cubic Ru2FeAl (space group Fm-3m); LDA (remark: not the ground state); net magnetic moment 0.71 μB per atom
tetragonal ZrAgGe (space group I4/mmm); PBEsol; density of states within about 0.2 eV of the Fermi level 0.275 states/eV per atom
orthorhombic BaCaTi2O6 (space group Pmm2), +2.4% biaxial strain parallel to (100); r2SCAN; volume 12.7 Å³ per atom
ilmenite-type ZnTiO3, +1% biaxial strain parallel to (0001); PBEsol; energy relative to the unstrained cell 2.387 meV/atom; mean in-plane stress, positive in tension 3.976 GPa
orthorhombic HfTa2NiSi4 (space group Pmm2), at 3 GPa; MACE-MPA-0 (machine-learned potential); volume 14.8 Å³ per atom
orthorhombic CdSnZn2O4 (space group Imm2); LDA; calculated band gap 0.61 eV
orthorhombic Fr3NaBrCl3 (space group Amm2); mBEEF; calculated band gap 4.50 eV
Sc5Ag4Si (space group P4/mmm); LDA; volume 18.3 Å³ per atom